formula  space group  system  theory  workfunction [eV]
Pt3Sc4Li(116) surface  I4/mmm, no. 139  -  r²SCAN  3.39
Sc5Si4(302) surface  P41212, no. 92  -  r²SCAN  3.70
Al2Fe3Th(10-12) surface  P6/mmm, no. 191  -  r²SCAN  3.64
Hf5CSb3(10-10) surface  P63/mcm, no. 193  -  r²SCAN  4.14
TlPdEr(10-10) surface  P-62m, no. 189  -  r²SCAN  3.88
Al4RhEr2Ge2(001) surface  I4/mmm, no. 139  -  r²SCAN  2.76
Co2SbTe(11-23) surface  P-6m2, no. 187  -  r2SCAN+rVV10  4.63
Pd7B3(10-10) surface  P63mc, no. 186  -  PBEsol  4.81
SnCu2Th2(201) surface  P4/mbm, no. 127  -  r²SCAN  3.39
kagome Fe3Sn2  R-3m  (10-11) surface  r²SCAN  4.58
Ce2Ni2Zn  Immm  (112) surface  r²SCAN  2.87
Cu4Ga  I4/m  (121) surface  r²SCAN  4.85
AlTaNi2(110) surface  Fm-3m, no. 225  without spin polarization  r²SCAN  4.48
Ga2AuZr(111) surface  P4/mmm, no. 123  -  PBEsol  4.26
MnFe4  Fmmm  (101) surface  r²SCAN  3.73
NiAs-type VP(10-12) surface  P63/mmc, no. 194  -  PBEsol  4.45